Computed values

HSE06 hybrid DFT predicts that a Si dangling bond (backed by one Ge, one O and one Si) with added S near the interface of HfO2/SiO2 on Si0.75Ge0.25(001) strained to Si (0.6 Å into the Si0.75Ge0.25 from interface 1, the upper (001) face of Si0.75Ge0.25 against SiO2) (remark: one site in one model) has a net spin moment of the cell at charge 0 of 1 μB, a nearest-neighbour distance of the S atom (S–Si), q = 0 of 2.035 Å, a q_IAO(S), charge state 0 of -0.40 e and a maximum Hirshfeld spin moment on a single atom (S), charge state 0 of 0.41 μB.

LAK on r2SCAN geometries predicts that an In atom (neighbours O at 2.08, 2.14, 2.15, 2.17 and 2.24 Å; nearest metal In at 3.16 Å; 2.18 Å from the defect) at an O vacancy (charge +1; the missing O was bonded to 4 In; nearest metals In at 1.9 Å, In at 2.2 Å, In at 2.7 Å, In at 2.7 Å and Zn at 3.1 Å) in amorphous In-Zn oxide (In:Zn = 1:1) (remark: not checked against measurements; a learned potential made the glass; it may ionize in a larger cell; the isotropic part lacks core polarization; this form is never the stable one in HSE06) has an isotropic ¹¹⁵In HFCC of 370 MHz, a weakest principal hyperfine coupling to the indium-115 nucleus of 352 MHz, a ¹¹⁵In hyperfine interaction along the principal axis of second-strongest coupling of 354 MHz and a ¹¹⁵In A-tensor principal value (largest by absolute value) of 403 MHz.

r2SCAN meta-GGA predicts that InP (F-43m) (fully relaxed (110)[1-10] shear deformation) has a G (small strain) of 22.3 GPa.

HISS predicts that an O-site vacancy next to Al replacing Zn (V_O–Al_Zn) in InGaZnO4 (P2/m) (cation-ordered structure, O site coordinated by 2 Ga + 2 Zn, average distance 2.03 Å, total magnetic moment 1 μB for q = +2 and 0 μB for q = +1, metastable configuration for q = +2) (remark: one charge is never the lowest (negative U); the pair isn't bound at some charges; such values missed their lab check) has a Franck–Condon energy E_FC in final charge state +2, from the ground-state geometry of initial charge state +1 of 1.46 eV, a S (q = +2, from the q = +1 geometry) of 69, a ħΩ (charge +2, +2/+1 configuration coordinate) of 18 meV, a Franck–Condon energy E_FC in final charge state +1, from the ground-state geometry of initial charge state +2 of 1.32 eV, a S (q = +1, from the q = +2 geometry) of 57 and a ħΩ (charge +1, +2/+1 configuration coordinate) of 20 meV.

HSE06 hybrid DFT predicts that a Si-site vacancy next to C replacing Si (V_Si–C_Si) in zinc-blende Si0.5Ge0.5 (F-43m) (ordered alloy, total magnetic moment 1 μB for q = -1 and 0 μB for q = -2) (remark: the spin is unsure; the same atoms are lower as another defect; a lower electronic state was found; such values missed their lab check) has a Franck–Condon energy E_FC in final charge state -1, from the ground-state geometry of initial charge state -2 of 0.12 eV, a S (q = -1, from the q = -2 geometry) of 9.6, a ħΩ (charge -1, -1/-2 configuration coordinate) of 13 meV, a Franck–Condon energy E_FC in final charge state -2, from the ground-state geometry of initial charge state -1 of 0.14 eV, a S (q = -2, from the q = -1 geometry) of 10 and a ħΩ (charge -2, -1/-2 configuration coordinate) of 14 meV.

PBEsol on r2SCAN+rVV10 geometries gives an unsupported (111) nanosheet comprising 5 cationic layers of m-HfO2 (P21/c) (2 H2O adsorbed on each surface per 49 Å² cell) (remark: not checked against measurements) a relative energy ΔE taking the bulk m-phase (P21/c) and isolated H2O at 0 K as zero of 89.9 meV per cation.

rev-vdW-DF2 gives the reaction dmpd* + O* → CH3C(CH2)CC(CH2)CH3* + OH* on Ru(10-11) (dmpd: 2,4-dimethylpentadienyl) (remark: not checked against measurements) a reaction energy relative to isolated adsorbed species, without coadsorbate interactions of 0.18 eV.

r2SCAN+rVV10 predicts that Mo_2/SiO2(101) (α-cristobalite, 2.4 OSiMe3 nm⁻², 2.4 OH nm⁻²) (remark: this method missed its lab check; reactions weren't searched for, so a lower one may exist) has an energy of the surface-bond-breaking configuration relative to the lowest-energy intact configuration of -0.33 eV.

r2SCAN+rVV10 gives hexagonal wurtzite ZnO with 2.08% anion-site S doping (no applied stress or strain, Zn48O47S cell, mono-domain) an e33^clamped-ion of -0.68 C/m², an internal-strain part of the piezoelectric stress constant e33 of 1.99 C/m² and a clamped-ion elastic constant C33 of 310 GPa.

RPBE on r2SCAN+rVV10 geometries gives lone rhodium atom on a free-standing one-layer 1T-HfSe2 membrane with two Se vacancies, one in each face and as near each other as possible (remark: the same calculation in r2SCAN+rVV10 missed its lab check; the empty opening is metastable) an E_bind at the most favourable binding site, free-atom reference, positive when bound of 5.97 eV, a saddle-point energy for permeation relative to the free atom of -4.63 eV, a lowest-energy-site energy with respect to an adatom on the pristine monolayer of -2.31 eV and an energy difference between the penetration transition state and an adatom on the pristine sheet, positive if the transition state is higher of -0.98 eV.

scalar-relativistic ωB97M-V gives the Ar + Fe system (two neutral atoms in free space) (lowest-energy electronic solution found, head-on encounter, energy as E_CM) (remark: not checked against measurements) a distance of closest approach r_0 at E = 1000 eV of 0.4837 Å and a distance of closest approach r_0 at E = 3000 eV of 0.3242 Å.

r2SCAN with semicore states gives an O atom (bonded to 2 In and 2 Zn at 1.94 to 2.63 Å) in amorphous In-Ga-Zn oxide (In:Ga:Zn = 3:1:2) (defect-free, quenched sample 4) (remark: such values missed their lab check; a learned potential made the glass) a C_Q(¹⁷O) of -2.62 MHz.